First-principles data

The reaction Zr-O + H2O → Zr-OH + H-O of one molecule with one Zr-O bond in amorphous ZrSiO4 (at one 2.07 Å bond picked for a low transition state, with the attacked Zr bonded to 5 O, and the leaving O to 3 Zr at angles of 99° and 155° to the bond, in the product) was studied in r²SCAN+rVV10 (remark: a learned potential made the glass; other bonds change too; the attacked bond doesn't fully break), where its distance of the departing oxygen atom from the attacked zirconium atom equals 2.22 Å, its Zr–O_mol distance at the attacked Zr equals 2.20 Å, its distance between the attacking molecule's oxygen and the transferring hydrogen equals 2.07 Å and its internuclear distance r from the migrating H to the leaving-group O equals 0.98 Å.
Within r²SCAN+rVV10, the reaction Zr-O + HF → Zr-F + H-O of one molecule with one Zr-O bond in a-Zr2Al2O7 (at one 2.38 Å bond picked as typical, with the attacked Zr bonded to 7 O, and the leaving O to 1 Al and 3 Zr at angles of 87°, 90° and 129° to the bond, in the product) (remark: a learned potential made the glass; other bonds change too; the molecule splits at another bond first) is found to have a distance of the departing oxygen atom from the attacked zirconium atom of 3.57 Å, a Zr–F_mol distance at the attacked Zr of 2.35 Å, a distance between the attacking molecule's fluorine and the transferring hydrogen of 3.24 Å and an internuclear distance r from the migrating H to the leaving-group O of 0.99 Å.